Computed values

crystal & symmetry & case & functional & result \\
\hline
LuCu6Se8 & Fm-3m & - & DFT (PBEsol) & lowest zone-centre optic mode frequency (negative when imaginary) 48.57 1/cm \\
trigonal Sn$_{9}$Si$_{2}$C & P3m1, #156 & -2.4% uniaxial strain along [1-100], other dimensions held & DFT (PBEsol) & computed bandgap energy 0.00 eV \\